Relaxed structures from a DFT study of a Ga vacancy near the interface of pseudomorphic Al0.5Ga0.5N on GaN(0001)

They can include metastable forms and reference structures, such as a clean host or a free molecule. Learned potentials proposed many of the starting structures, and made any amorphous part.

A periodic cell (Al40Ga119N160, charge +3), relaxed in r2SCAN:
319
Lattice="12.7344 0 0 0 11.0283 0 0 0 25.6158" pbc="T T T"
N 0.001 1.835 0.729
N 3.181 1.833 0.684
N 6.367 1.836 0.731
N 9.548 1.834 0.686
N 1.589 4.59 0.684
N 4.776 4.593 0.729
N 7.955 4.591 0.685
N 11.142 4.592 0.728
N 3.184 7.35 0.729
N 6.364 7.348 0.685
N 12.732 7.347 0.683
N 9.55 7.35 0.729
N 1.593 10.107 0.728
N 4.772 10.105 0.685
N 7.959 10.107 0.73
N 11.139 10.105 0.685
Ga 1.599 0.919 1.347
Ga 4.771 0.913 1.337
Ga 7.965 0.919 1.349
Ga 11.138 0.912 1.336
Ga 0.006 3.675 1.346
Ga 3.179 3.669 1.335
Ga 6.374 3.676 1.349
Ga 9.546 3.67 1.337
Ga 1.587 6.426 1.334
Ga 4.782 6.433 1.348
Ga 7.954 6.426 1.336
Ga 11.148 6.432 1.345
Ga 3.19 9.19 1.348
Ga 6.363 9.184 1.336
Ga 9.557 9.19 1.348
Ga 12.73 9.184 1.333
N 1.59 0.917 3.303
N 4.769 0.915 3.298
N 7.956 0.918 3.305
N 11.136 0.915 3.296
N 3.178 3.669 3.295
N 6.365 3.674 3.304
N 9.543 3.672 3.297
N 12.729 3.672 3.3
N 1.584 6.427 3.295
N 4.773 6.43 3.304
N 7.952 6.428 3.296
N 11.137 6.43 3.3
N 3.182 9.188 3.304
N 6.362 9.186 3.296
N 9.548 9.188 3.303
N 12.728 9.187 3.292
Ga 3.177 1.834 3.936
Ga 6.359 1.835 3.932
Ga 9.545 1.836 3.934
Ga 12.726 1.833 3.93
Ga 1.585 4.587 3.927
Ga 4.767 4.589 3.929
Ga 7.952 4.592 3.936
Ga 11.133 4.591 3.928
Ga 3.174 7.348 3.927
Ga 9.541 7.348 3.929
Ga 6.362 7.35 3.932
Ga 12.724 7.351 3.926
Ga 1.582 10.106 3.927
Ga 4.771 10.107 3.932
Ga 7.952 10.106 3.93
Ga 11.137 10.107 3.933
N 3.179 1.832 5.895
N 6.361 1.836 5.892
N 9.547 1.837 5.889
N 12.729 1.831 5.887
N 1.585 4.581 5.881
N 4.769 4.588 5.888
N 7.951 4.592 5.894
N 11.135 4.591 5.885
N 3.175 7.346 5.888
N 9.541 7.348 5.886
N 6.363 7.35 5.889
N 12.72 7.351 5.879
N 1.585 10.106 5.885
N 4.774 10.107 5.889
N 7.956 10.108 5.888
N 11.139 10.106 5.888
Ga 1.585 0.913 6.521
Ga 4.773 0.915 6.521
Ga 7.957 0.919 6.518
Ga 11.138 0.915 6.519
Ga 3.178 3.671 6.519
Ga 6.362 3.672 6.525
Ga 9.547 3.674 6.521
Ga 12.726 3.668 6.517
Ga 1.572 6.42 6.492
Ga 4.774 6.426 6.506
Ga 7.954 6.43 6.521
Ga 11.133 6.428 6.517
Ga 3.179 9.191 6.504
Ga 6.368 9.188 6.515
Ga 9.549 9.185 6.516
Ga 12.73 9.185 6.516
N 1.554 6.41 8.438
N 1.585 0.91 8.489
N 4.771 0.911 8.485
N 7.955 0.924 8.478
N 11.136 0.915 8.475
N 3.178 3.67 8.484
N 6.355 3.674 8.494
N 9.541 3.677 8.478
N 12.72 3.665 8.476
N 4.771 6.427 8.472
N 7.947 6.432 8.483
N 11.125 6.427 8.475
N 3.18 9.188 8.47
N 6.37 9.191 8.478
N 9.551 9.185 8.475
N 12.732 9.185 8.478
Ga 3.139 7.326 9.016
Ga 3.179 1.83 9.105
Ga 6.362 1.832 9.111
Ga 9.55 1.842 9.105
Ga 12.722 1.832 9.109
Ga 1.574 4.585 9.098
Ga 4.762 4.592 9.103
Ga 7.954 4.594 9.11
Ga 11.132 4.591 9.111
Ga 9.54 7.349 9.111
Ga 12.718 7.342 9.097
Ga 6.361 7.357 9.094
Ga 1.585 10.099 9.097
Ga 4.778 10.101 9.092
Ga 7.968 10.115 9.095
Ga 11.139 10.108 9.101
N 3.094 7.3 10.946
N 12.709 7.347 11.05
N 3.184 1.824 11.073
N 6.353 1.835 11.081
N 12.732 1.821 11.073
N 9.559 1.85 11.063
N 1.579 4.572 11.051
N 4.753 4.615 11.113
N 7.946 4.598 11.074
N 11.133 4.592 11.071
N 9.526 7.349 11.073
N 6.345 7.37 11.081
N 1.607 10.078 11.102
N 4.783 10.086 11.081
N 7.985 10.13 11.051
N 11.152 10.111 11.06
Ga 4.69 6.482 11.558
Ga 3.186 9.091 11.553
Ga 1.588 0.904 11.675
Ga 4.768 0.902 11.701
Ga 7.974 0.937 11.687
Ga 11.136 0.916 11.706
Ga 3.154 3.663 11.689
Ga 6.359 3.68 11.681
Ga 9.545 3.683 11.711
Ga 12.724 3.668 11.696
Ga 1.548 6.405 11.727
Ga 7.938 6.433 11.705
Ga 11.127 6.43 11.7
Ga 6.425 9.223 11.697
Ga 9.563 9.19 11.687
Ga 12.72 9.167 11.684
N 4.651 7.48 13.393
N 4.024 8.566 13.391
N 1.617 0.9 13.642
N 8.025 0.987 13.642
N 6.381 3.697 13.648
N 1.405 6.315 13.618
N 9.616 9.203 13.641
N 4.738 0.85 13.679
N 11.107 0.897 13.68
N 3.122 3.601 13.67
N 0.015 3.669 13.651
N 9.505 3.686 13.679
N 7.866 6.432 13.676
N 11.136 6.456 13.653
N 12.684 9.152 13.664
N 6.541 9.294 13.676
Al 3.167 1.763 14.278
Ga 6.401 1.8 14.282
Al 9.567 1.879 14.27
Ga 12.697 1.862 14.289
Al 1.568 4.599 14.272
Al 7.95 4.617 14.276
Ga 11.138 4.609 14.274
Al 12.733 7.317 14.27
Ga 9.544 7.358 14.282
Al 6.474 7.533 14.305
Al 4.985 10.107 14.305
Al 11.117 10.109 14.269
Ga 8.089 10.188 14.3
Ga 4.738 4.236 14.391
Ga 1.285 10.235 14.394
N 6.33 7.345 16.147
N 4.752 10.084 16.147
N 0.034 1.846 16.235
N 3.154 1.812 16.159
N 9.525 1.826 16.16
N 6.398 1.855 16.227
N 1.551 4.561 16.161
N 4.802 4.606 16.226
N 7.921 4.58 16.16
N 11.17 4.611 16.23
N 12.688 7.327 16.16
N 9.569 7.372 16.233
N 1.624 10.124 16.232
N 11.12 10.087 16.158
N 8.012 10.143 16.251
N 3.204 7.362 16.38
Al 1.599 0.94 16.835
Ga 4.77 0.914 16.825
Al 7.979 0.931 16.823
Ga 11.133 0.912 16.823
Ga 3.134 3.667 16.841
Al 6.398 3.674 16.829
Ga 9.548 3.676 16.817
Al 12.73 3.679 16.812
Ga 1.591 6.431 16.78
Ga 7.952 6.428 16.821
Al 11.14 6.43 16.808
Al 4.768 6.451 16.793
Ga 12.703 9.148 16.843
Al 3.199 9.171 16.797
Ga 6.382 9.196 16.838
Al 9.564 9.191 16.823
N 1.627 0.937 18.705
N 7.994 0.943 18.704
N 0.03 3.689 18.698
N 6.4 3.693 18.701
N 4.823 6.441 18.692
N 11.171 6.451 18.696
N 3.219 9.224 18.694
N 9.59 9.208 18.705
N 4.746 0.899 18.766
N 11.109 0.898 18.77
N 3.151 3.652 18.773
N 9.516 3.658 18.767
N 1.548 6.404 18.766
N 7.925 6.415 18.766
N 6.339 9.173 18.771
N 12.704 9.169 18.775
Al 9.547 1.838 19.348
Al 1.578 4.591 19.344
Al 7.956 4.593 19.347
Ga 11.148 4.599 19.346
Al 6.365 7.346 19.346
Al 12.727 7.338 19.344
Ga 3.186 7.351 19.314
Ga 9.559 7.354 19.349
Al 4.772 10.106 19.348
Ga 0.002 1.842 19.352
Al 3.181 1.83 19.353
Ga 6.377 1.84 19.354
Ga 4.783 4.598 19.351
Ga 1.601 10.11 19.353
Ga 7.975 10.117 19.352
Al 11.137 10.107 19.352
N 3.149 1.814 21.234
N 9.515 1.816 21.234
N 1.555 4.57 21.231
N 7.921 4.573 21.232
N 6.331 7.33 21.231
N 12.697 7.328 21.232
N 4.74 10.087 21.232
N 11.107 10.087 21.236
N 0.031 1.853 21.304
N 6.397 1.854 21.304
N 4.805 4.61 21.302
N 11.172 4.61 21.301
N 3.215 7.368 21.285
N 9.58 7.367 21.303
N 1.622 10.124 21.303
N 7.99 10.126 21.304
Al 1.595 0.919 21.874
Ga 4.766 0.911 21.876
Al 7.964 0.92 21.875
Ga 11.132 0.912 21.875
Al 0.002 3.676 21.873
Ga 3.172 3.668 21.872
Al 6.371 3.677 21.874
Ga 9.541 3.669 21.872
Ga 1.585 6.427 21.864
Al 4.776 6.436 21.867
Ga 7.949 6.426 21.873
Al 11.145 6.432 21.873
Al 3.188 9.186 21.868
Ga 6.359 9.183 21.873
Al 9.555 9.19 21.874
Ga 12.724 9.18 21.872
N 1.626 0.936 23.767
N 4.74 0.896 23.831
N 7.992 0.937 23.768
N 11.106 0.897 23.831
N 0.033 3.694 23.767
N 3.148 3.653 23.829
N 6.4 3.694 23.767
N 9.514 3.654 23.83
N 1.557 6.411 23.825
N 7.922 6.411 23.83
N 4.808 6.451 23.763
N 11.176 6.451 23.767
N 3.218 9.207 23.763
N 6.331 9.168 23.829
N 9.584 9.208 23.768
N 12.699 9.167 23.83
Ga 0.002 1.837 24.39
Al 3.179 1.833 24.399
Ga 6.37 1.838 24.392
Al 9.546 1.834 24.4
Al 1.587 4.591 24.397
Ga 4.777 4.596 24.389
Al 7.954 4.591 24.399
Ga 11.144 4.594 24.389
Al 6.361 7.347 24.398
Al 12.73 7.347 24.397
Ga 3.185 7.351 24.389
Ga 9.553 7.352 24.39
Ga 1.596 10.108 24.389
Al 4.77 10.104 24.399
Ga 7.962 10.109 24.391
Al 11.138 10.105 24.399

A periodic cell (Al40Ga119N160, charge +4, net moment 1 μB), relaxed in r2SCAN:
319
Lattice="12.7344 0 0 0 11.0283 0 0 0 25.6158" pbc="T T T"
N 0.001 1.835 0.732
N 3.181 1.834 0.689
N 6.367 1.836 0.734
N 9.547 1.834 0.688
N 1.589 4.591 0.688
N 4.776 4.593 0.734
N 7.955 4.591 0.688
N 11.142 4.592 0.731
N 3.184 7.35 0.734
N 6.364 7.348 0.689
N 12.732 7.348 0.688
N 9.55 7.35 0.732
N 1.593 10.107 0.733
N 4.773 10.105 0.69
N 7.959 10.107 0.733
N 11.139 10.105 0.687
Ga 4.771 0.913 1.341
Ga 11.138 0.912 1.339
Ga 0.006 3.675 1.35
Ga 3.18 3.669 1.339
Ga 9.546 3.67 1.339
Ga 1.587 6.426 1.34
Ga 7.954 6.426 1.339
Ga 11.148 6.432 1.349
Ga 6.364 9.184 1.34
Ga 12.73 9.184 1.337
Ga 1.599 0.919 1.351
Ga 7.966 0.919 1.352
Ga 6.374 3.676 1.352
Ga 4.782 6.433 1.353
Ga 3.191 9.19 1.353
Ga 9.557 9.19 1.351
N 1.589 0.917 3.306
N 4.769 0.914 3.301
N 7.955 0.917 3.307
N 11.135 0.914 3.297
N 3.177 3.669 3.299
N 6.364 3.673 3.307
N 9.541 3.672 3.298
N 12.729 3.672 3.303
N 1.583 6.427 3.3
N 4.772 6.429 3.308
N 7.95 6.427 3.298
N 11.136 6.43 3.302
N 3.181 9.187 3.308
N 6.361 9.185 3.299
N 9.547 9.188 3.305
N 12.727 9.187 3.296
Ga 3.176 1.833 3.937
Ga 6.358 1.835 3.933
Ga 9.543 1.836 3.934
Ga 12.724 1.832 3.93
Ga 1.583 4.587 3.929
Ga 4.766 4.589 3.93
Ga 7.95 4.592 3.937
Ga 11.131 4.59 3.928
Ga 3.173 7.347 3.929
Ga 6.361 7.35 3.933
Ga 9.539 7.348 3.929
Ga 12.722 7.35 3.927
Ga 1.581 10.106 3.928
Ga 4.77 10.107 3.933
Ga 7.95 10.106 3.931
Ga 11.134 10.107 3.932
N 3.177 1.83 5.898
N 6.359 1.835 5.894
N 9.544 1.835 5.89
N 12.727 1.829 5.889
N 1.583 4.58 5.885
N 4.767 4.586 5.891
N 7.948 4.591 5.896
N 11.132 4.589 5.885
N 3.173 7.345 5.893
N 6.36 7.349 5.892
N 9.538 7.346 5.887
N 12.717 7.35 5.882
N 1.583 10.105 5.888
N 4.772 10.105 5.892
N 7.953 10.107 5.89
N 11.136 10.105 5.889
Ga 1.583 0.913 6.517
Ga 4.772 0.913 6.518
Ga 7.955 0.917 6.515
Ga 11.135 0.914 6.514
Ga 3.177 3.669 6.514
Ga 6.36 3.67 6.521
Ga 9.543 3.672 6.516
Ga 12.722 3.666 6.51
Ga 1.57 6.419 6.488
Ga 4.773 6.424 6.502
Ga 7.951 6.428 6.518
Ga 11.129 6.426 6.51
Ga 3.178 9.19 6.501
Ga 6.366 9.187 6.513
Ga 9.546 9.184 6.512
Ga 12.727 9.185 6.51
N 1.551 6.408 8.443
N 1.584 0.908 8.489
N 4.77 0.908 8.488
N 7.952 0.922 8.477
N 11.132 0.913 8.474
N 3.177 3.666 8.484
N 6.353 3.671 8.495
N 9.537 3.675 8.476
N 12.715 3.661 8.474
N 4.769 6.425 8.476
N 7.942 6.43 8.484
N 11.12 6.425 8.473
N 3.178 9.187 8.473
N 6.367 9.189 8.481
N 9.547 9.183 8.474
N 12.729 9.185 8.477
Ga 3.14 7.326 9.002
Ga 3.178 1.827 9.097
Ga 6.362 1.829 9.104
Ga 9.547 1.84 9.097
Ga 12.718 1.828 9.098
Ga 1.571 4.576 9.078
Ga 4.762 4.589 9.094
Ga 7.952 4.592 9.102
Ga 11.127 4.589 9.098
Ga 9.535 7.348 9.101
Ga 12.708 7.343 9.076
Ga 6.359 7.355 9.088
Ga 1.583 10.098 9.087
Ga 4.777 10.1 9.087
Ga 7.966 10.114 9.088
Ga 11.134 10.108 9.092
N 3.098 7.301 10.949
N 1.575 4.564 11.045
N 12.701 7.347 11.043
N 7.982 10.128 11.05
N 3.183 1.822 11.072
N 6.352 1.831 11.079
N 9.556 1.848 11.06
N 12.729 1.818 11.069
N 4.751 4.612 11.113
N 7.944 4.596 11.071
N 11.129 4.59 11.066
N 9.521 7.349 11.07
N 6.34 7.368 11.086
N 1.604 10.077 11.103
N 4.78 10.082 11.087
N 11.148 10.109 11.058
Ga 4.695 6.475 11.55
Ga 3.184 9.097 11.547
Ga 1.542 6.403 11.633
Ga 1.586 0.905 11.664
Ga 4.768 0.901 11.694
Ga 7.972 0.934 11.679
Ga 11.131 0.914 11.694
Ga 3.157 3.658 11.675
Ga 6.361 3.675 11.671
Ga 9.54 3.679 11.701
Ga 12.713 3.661 11.675
Ga 7.936 6.429 11.697
Ga 11.114 6.426 11.68
Ga 6.423 9.221 11.692
Ga 9.559 9.189 11.678
Ga 12.716 9.171 11.669
N 4.635 7.465 13.411
N 4.005 8.555 13.409
N 1.615 0.911 13.637
N 8.028 0.983 13.638
N 0.013 3.682 13.639
N 6.389 3.692 13.642
N 1.332 6.274 13.572
N 11.141 6.451 13.641
N 9.619 9.202 13.636
N 4.74 0.849 13.676
N 11.109 0.902 13.674
N 3.129 3.604 13.667
N 9.506 3.686 13.674
N 7.871 6.431 13.672
N 12.688 9.157 13.659
N 6.536 9.288 13.672
Al 3.175 1.758 14.273
Ga 6.407 1.796 14.276
Al 9.566 1.878 14.265
Ga 12.692 1.863 14.281
Al 1.571 4.532 14.281
Al 7.954 4.616 14.271
Ga 11.128 4.604 14.273
Ga 9.538 7.361 14.274
Al 12.672 7.353 14.278
Al 6.478 7.531 14.298
Al 4.988 10.109 14.299
Al 11.112 10.119 14.263
Ga 8.087 10.185 14.294
Ga 4.754 4.227 14.383
Ga 1.282 10.253 14.385
N 6.336 7.347 16.143
N 4.757 10.087 16.143
N 3.158 1.817 16.155
N 9.529 1.828 16.155
N 0.037 1.852 16.227
N 6.403 1.856 16.222
N 1.559 4.565 16.155
N 4.806 4.609 16.219
N 7.926 4.582 16.156
N 11.175 4.615 16.225
N 12.695 7.333 16.154
N 9.577 7.374 16.225
N 1.629 10.127 16.223
N 8.015 10.143 16.245
N 11.126 10.09 16.152
N 3.212 7.366 16.44
Ga 4.78 0.924 16.826
Al 7.984 0.932 16.823
Ga 11.133 0.916 16.824
Al 1.601 0.95 16.834
Ga 3.147 3.663 16.848
Al 6.41 3.67 16.829
Ga 9.55 3.675 16.819
Al 12.725 3.676 16.816
Ga 1.549 6.407 16.812
Al 4.825 6.428 16.814
Ga 7.965 6.427 16.821
Al 11.135 6.429 16.812
Al 3.207 9.232 16.819
Ga 6.391 9.201 16.841
Al 9.567 9.194 16.822
Ga 12.704 9.162 16.849
N 1.631 0.938 18.701
N 7.998 0.946 18.701
N 0.037 3.694 18.695
N 6.403 3.697 18.697
N 4.821 6.447 18.691
N 11.178 6.455 18.693
N 3.223 9.22 18.694
N 9.594 9.211 18.701
N 4.749 0.899 18.763
N 11.114 0.901 18.767
N 3.155 3.655 18.772
N 9.52 3.661 18.764
N 1.558 6.411 18.763
N 7.928 6.418 18.762
N 6.343 9.175 18.769
N 12.708 9.172 18.774
Ga 3.193 7.355 19.346
Ga 0.005 1.844 19.358
Al 3.185 1.83 19.358
Ga 6.383 1.841 19.36
Al 9.55 1.841 19.351
Al 1.583 4.587 19.355
Ga 4.788 4.595 19.362
Al 7.96 4.595 19.351
Ga 11.151 4.601 19.352
Al 12.725 7.346 19.354
Al 6.373 7.352 19.354
Ga 9.563 7.358 19.355
Ga 1.6 10.116 19.364
Al 4.781 10.11 19.356
Ga 7.98 10.12 19.357
Al 11.138 10.111 19.357
N 3.151 1.816 21.235
N 9.518 1.818 21.233
N 1.558 4.574 21.233
N 7.924 4.575 21.232
N 6.332 7.332 21.232
N 12.701 7.33 21.233
N 4.742 10.088 21.233
N 11.11 10.088 21.236
N 0.034 1.855 21.303
N 6.399 1.856 21.304
N 4.807 4.613 21.303
N 11.175 4.612 21.301
N 3.217 7.37 21.293
N 9.583 7.369 21.302
N 1.626 10.126 21.304
N 7.992 10.127 21.303
Al 1.598 0.922 21.881
Ga 4.769 0.913 21.883
Al 7.967 0.922 21.88
Ga 11.134 0.914 21.881
Al 0.004 3.678 21.879
Ga 3.175 3.67 21.881
Al 6.375 3.678 21.881
Ga 9.543 3.67 21.878
Ga 1.585 6.427 21.879
Al 4.781 6.437 21.879
Ga 7.952 6.426 21.88
Al 11.147 6.434 21.879
Al 3.191 9.191 21.88
Ga 6.362 9.185 21.88
Al 9.557 9.191 21.879
Ga 12.726 9.183 21.881
N 1.627 0.937 23.77
N 4.741 0.897 23.833
N 7.993 0.938 23.769
N 11.108 0.898 23.832
N 0.035 3.695 23.769
N 3.149 3.655 23.832
N 6.401 3.695 23.77
N 9.515 3.655 23.831
N 1.558 6.412 23.83
N 7.923 6.412 23.831
N 4.809 6.452 23.768
N 11.177 6.452 23.769
N 3.219 9.208 23.769
N 6.332 9.169 23.832
N 9.585 9.209 23.769
N 12.7 9.169 23.832
Ga 0.003 1.839 24.395
Al 3.18 1.834 24.405
Ga 6.371 1.839 24.397
Al 9.547 1.835 24.404
Al 1.587 4.592 24.404
Ga 4.779 4.596 24.397
Al 7.955 4.592 24.404
Ga 11.145 4.596 24.395
Al 6.363 7.349 24.404
Al 12.73 7.348 24.404
Ga 3.187 7.353 24.397
Ga 9.554 7.353 24.395
Ga 1.596 10.11 24.396
Al 4.772 10.105 24.405
Ga 7.963 10.111 24.396
Al 11.138 10.106 24.403

A periodic cell (Al40Ga119N160, net moment 1 μB), relaxed in r2SCAN:
319
Lattice="12.7344 0 0 0 11.0283 0 0 0 25.6158" pbc="T T T"
N 0 1.839 0.729
N 3.18 1.837 0.683
N 6.367 1.839 0.729
N 9.548 1.837 0.684
N 1.589 4.594 0.682
N 4.776 4.596 0.728
N 7.956 4.593 0.683
N 11.143 4.595 0.729
N 3.184 7.353 0.727
N 6.364 7.35 0.682
N 9.551 7.352 0.729
N 12.732 7.35 0.682
N 1.592 10.109 0.728
N 4.772 10.107 0.682
N 7.959 10.11 0.729
N 11.14 10.108 0.683
Ga 4.769 0.915 1.339
Ga 11.136 0.915 1.339
Ga 3.177 3.673 1.338
Ga 9.544 3.673 1.339
Ga 1.585 6.429 1.338
Ga 7.952 6.429 1.339
Ga 6.36 9.186 1.339
Ga 12.728 9.186 1.339
Ga 1.596 0.921 1.351
Ga 7.963 0.922 1.351
Ga 0.004 3.679 1.351
Ga 6.371 3.679 1.351
Ga 4.779 6.436 1.351
Ga 11.147 6.436 1.351
Ga 3.187 9.192 1.351
Ga 9.555 9.193 1.351
N 1.592 0.92 3.305
N 4.772 0.918 3.297
N 7.959 0.92 3.305
N 11.139 0.918 3.298
N 0 3.677 3.305
N 3.18 3.675 3.297
N 6.367 3.677 3.305
N 9.547 3.675 3.298
N 1.588 6.432 3.297
N 4.775 6.434 3.305
N 7.955 6.432 3.298
N 11.143 6.434 3.305
N 3.184 9.191 3.305
N 6.364 9.189 3.298
N 9.551 9.191 3.305
N 12.731 9.189 3.297
Ga 3.183 1.838 3.935
Ga 6.365 1.838 3.933
Ga 9.55 1.839 3.938
Ga 12.732 1.838 3.933
Ga 1.591 4.595 3.936
Ga 4.773 4.594 3.933
Ga 7.958 4.595 3.937
Ga 11.14 4.594 3.934
Ga -0.001 7.352 3.936
Ga 3.181 7.351 3.933
Ga 6.366 7.352 3.937
Ga 9.548 7.351 3.933
Ga 1.589 10.108 3.933
Ga 4.774 10.11 3.936
Ga 7.957 10.109 3.933
Ga 11.142 10.11 3.936
N 3.182 1.838 5.891
N 6.365 1.838 5.891
N 9.549 1.839 5.894
N 12.732 1.838 5.89
N 1.59 4.595 5.892
N 4.773 4.595 5.891
N 7.958 4.595 5.893
N 11.14 4.595 5.891
N 3.181 7.352 5.891
N 6.365 7.352 5.893
N 9.549 7.352 5.891
N 12.732 7.352 5.892
N 1.589 10.109 5.891
N 4.774 10.11 5.893
N 7.957 10.11 5.89
N 11.14 10.11 5.892
Ga 1.589 0.92 6.524
Ga 4.774 0.921 6.524
Ga 7.957 0.919 6.526
Ga 11.141 0.919 6.526
Ga 3.181 3.676 6.525
Ga 6.365 3.676 6.526
Ga 9.549 3.677 6.528
Ga 12.731 3.676 6.526
Ga 1.59 6.433 6.525
Ga 4.772 6.433 6.526
Ga 7.958 6.433 6.526
Ga 11.14 6.433 6.527
Ga 3.181 9.19 6.525
Ga 6.367 9.19 6.523
Ga 9.548 9.19 6.526
Ga 12.731 9.19 6.524
N 1.588 0.921 8.481
N 4.774 0.921 8.48
N 7.957 0.919 8.485
N 11.14 0.92 8.482
N 3.181 3.675 8.479
N 6.365 3.677 8.484
N 9.549 3.678 8.484
N 12.731 3.677 8.484
N 1.59 6.433 8.481
N 4.771 6.433 8.485
N 7.957 6.434 8.482
N 11.14 6.433 8.484
N 3.181 9.19 8.485
N 6.367 9.19 8.478
N 9.548 9.19 8.484
N 12.73 9.19 8.478
Ga 3.182 1.839 9.116
Ga 6.364 1.839 9.118
Ga 9.55 1.84 9.117
Ga 12.73 1.839 9.119
Ga 1.591 4.596 9.117
Ga 4.771 4.593 9.116
Ga 7.958 4.597 9.118
Ga 11.14 4.596 9.122
Ga 3.178 7.35 9.116
Ga -0.001 7.352 9.117
Ga 6.366 7.353 9.114
Ga 9.548 7.352 9.12
Ga 1.583 10.111 9.109
Ga 4.778 10.112 9.107
Ga 7.956 10.109 9.118
Ga 11.141 10.11 9.115
N 3.183 1.834 11.072
N 6.363 1.839 11.077
N 9.551 1.842 11.073
N 12.729 1.837 11.077
N 1.595 4.595 11.066
N 4.766 4.591 11.072
N 7.957 4.599 11.075
N 11.139 4.595 11.081
N 0.001 7.355 11.067
N 3.175 7.35 11.085
N 6.365 7.356 11.068
N 9.546 7.351 11.078
N 1.58 10.108 11.065
N 4.781 10.112 11.06
N 7.955 10.109 11.078
N 11.141 10.111 11.071
Ga 1.588 0.917 11.702
Ga 4.774 0.917 11.712
Ga 7.959 0.922 11.704
Ga 11.138 0.919 11.715
Ga 0.004 3.68 11.709
Ga 3.176 3.673 11.715
Ga 6.362 3.681 11.706
Ga 9.547 3.678 11.718
Ga 1.591 6.432 11.747
Ga 4.763 6.436 11.704
Ga 7.952 6.435 11.717
Ga 11.146 6.437 11.708
Ga 3.181 9.186 11.667
Ga 6.364 9.189 11.712
Ga 9.55 9.191 11.703
Ga 12.728 9.185 11.711
N 1.404 6.32 13.643
N 4.975 6.35 13.609
N 3.215 9.47 13.578
N 1.613 0.94 13.658
N 4.755 0.913 13.682
N 7.994 0.938 13.659
N 11.104 0.897 13.683
N 3.148 3.642 13.683
N 0.021 3.675 13.662
N 6.401 3.688 13.66
N 9.517 3.66 13.685
N 7.935 6.42 13.685
N 11.158 6.455 13.661
N 6.346 9.178 13.684
N 9.58 9.209 13.659
N 12.69 9.173 13.682
Al 3.181 1.83 14.266
Ga 6.38 1.845 14.28
Al 9.551 1.842 14.265
Ga 12.722 1.835 14.28
Al 1.592 4.581 14.273
Ga 4.757 4.572 14.29
Al 7.957 4.599 14.265
Ga 11.146 4.599 14.275
Al 6.39 7.374 14.287
Ga 9.552 7.357 14.282
Al 12.729 7.356 14.276
Ga 1.544 10.116 14.296
Al 4.831 10.138 14.289
Ga 7.971 10.116 14.28
Al 11.134 10.11 14.267
N 3.149 1.813 16.162
N 9.517 1.818 16.162
N 0.024 1.851 16.239
N 6.4 1.852 16.239
N 1.556 4.56 16.166
N 4.806 4.597 16.24
N 7.925 4.576 16.162
N 11.17 4.612 16.237
N 6.344 7.337 16.17
N 12.69 7.336 16.168
N 9.579 7.37 16.241
N 1.612 10.129 16.239
N 4.752 10.094 16.167
N 7.99 10.126 16.239
N 11.107 10.089 16.163
N 3.212 7.365 16.399
Al 1.592 0.924 16.806
Ga 4.768 0.921 16.813
Al 7.965 0.92 16.806
Ga 11.131 0.912 16.81
Al -0.001 3.674 16.804
Ga 3.172 3.668 16.812
Al 6.375 3.674 16.805
Ga 9.543 3.671 16.806
Ga 1.574 6.419 16.774
Al 4.795 6.42 16.786
Ga 7.956 6.426 16.812
Al 11.143 6.434 16.805
Al 3.186 9.211 16.79
Ga 6.364 9.184 16.819
Al 9.555 9.192 16.807
Ga 12.72 9.181 16.815
N 1.625 0.939 18.698
N 7.994 0.938 18.699
N 0.031 3.692 18.698
N 6.403 3.693 18.698
N 4.818 6.446 18.693
N 11.174 6.451 18.698
N 3.217 9.218 18.693
N 9.585 9.209 18.7
N 4.744 0.901 18.769
N 11.108 0.898 18.768
N 3.15 3.653 18.769
N 9.517 3.655 18.766
N 1.552 6.408 18.759
N 7.928 6.412 18.77
N 6.336 9.171 18.773
N 12.699 9.171 18.77
Ga 0.005 1.841 19.339
Al 3.177 1.833 19.339
Ga 6.376 1.841 19.34
Al 9.545 1.835 19.338
Al 1.584 4.591 19.332
Ga 4.782 4.595 19.336
Al 7.954 4.59 19.338
Ga 11.148 4.598 19.338
Al 6.364 7.347 19.337
Al 12.729 7.346 19.333
Ga 3.188 7.352 19.315
Ga 9.558 7.355 19.34
Ga 1.596 10.113 19.338
Al 4.771 10.107 19.337
Ga 7.968 10.113 19.342
Al 11.136 10.105 19.34
N 3.147 1.815 21.229
N 9.514 1.816 21.229
N 1.555 4.572 21.226
N 7.922 4.573 21.229
N 6.331 7.33 21.228
N 12.697 7.33 21.226
N 4.739 10.088 21.228
N 11.105 10.087 21.23
N 0.03 1.854 21.299
N 6.398 1.855 21.3
N 4.806 4.611 21.297
N 11.172 4.612 21.299
N 3.214 7.369 21.286
N 9.581 7.369 21.3
N 1.622 10.126 21.298
N 7.99 10.126 21.301
Al 1.595 0.92 21.869
Ga 4.765 0.912 21.868
Al 7.963 0.921 21.87
Ga 11.132 0.913 21.869
Al 0.003 3.678 21.868
Ga 3.173 3.67 21.866
Al 6.37 3.678 21.869
Ga 9.541 3.67 21.869
Ga 1.584 6.427 21.861
Al 4.777 6.435 21.864
Ga 7.949 6.426 21.868
Al 11.146 6.434 21.868
Al 3.187 9.189 21.864
Ga 6.357 9.183 21.868
Al 9.554 9.191 21.871
Ga 12.724 9.182 21.867
N 1.627 0.939 23.763
N 4.74 0.898 23.826
N 7.994 0.939 23.764
N 11.107 0.898 23.827
N 0.035 3.696 23.762
N 3.148 3.655 23.825
N 6.402 3.696 23.763
N 9.515 3.655 23.826
N 1.557 6.412 23.822
N 7.923 6.412 23.826
N 4.809 6.453 23.76
N 11.178 6.453 23.763
N 3.218 9.209 23.76
N 6.331 9.169 23.826
N 9.585 9.21 23.764
N 12.699 9.169 23.825
Ga 0.004 1.84 24.393
Al 3.179 1.836 24.401
Ga 6.371 1.84 24.394
Al 9.547 1.836 24.402
Al 1.588 4.593 24.399
Ga 4.779 4.598 24.392
Al 7.955 4.593 24.401
Ga 11.147 4.597 24.393
Al 6.362 7.349 24.4
Al 12.731 7.349 24.4
Ga 3.187 7.354 24.391
Ga 9.555 7.354 24.393
Ga 1.596 10.111 24.392
Al 4.771 10.106 24.4
Ga 7.963 10.111 24.394
Al 11.139 10.107 24.401
